Simulation summary

| crystal | space group | system | functional | remark | top zone-centre optical mode [1/cm] |
|---|---|---|---|---|---|
| Pb4SeSTe2 | P4/mmm | - | LDA | without LO-TO splitting | 112 |
| CoAgAl2 | P4/mmm | - | PET-OMat-S (machine-learned potential) | without LO-TO splitting | 351 |
| Ga2PAs | P-4m2 | (100) in-plane biaxial strain of +1% | r2SCAN | without LO-TO splitting | 361 |
| rutile tungsten dioxide | - | - | PBE | without LO-TO splitting | 707 |
| cubic tungsten(VI) oxide | - | (001) in-plane biaxial strain of +2.4% | PBEsol | without LO-TO splitting | 573 |
| Mn2CoGaN | P4/mmm | - | PET-OMat-S (machine-learned potential) | without LO-TO splitting | 609 |
| hcp rhenium | P6_3/mmc | - | PBEsol | without LO-TO splitting | 116 |
| zinc silicon nitride (ZnSiN2) | R3m | (0001) in-plane biaxial strain of +0.5% | PBE | without LO-TO splitting | 980 |
| tetragonal bismuth oxide bromide | - | uniaxial strain ε = +1.5% along [100] | r²SCAN+D3(BJ) | without LO-TO splitting | 469 |
| lead(II) chloride (PbCl2) | - | freestanding sheet | PET-OMat-S (machine-learned potential) | without LO-TO splitting | 174 |
| TiTaRu2 | P4/mmm | - | PBEsol | without LO-TO splitting | 275 |
| zinc metatitanate (ZnTiO3) | Pna2_1 | (001) in-plane biaxial strain of +3% | r2SCAN | without LO-TO splitting | 769 |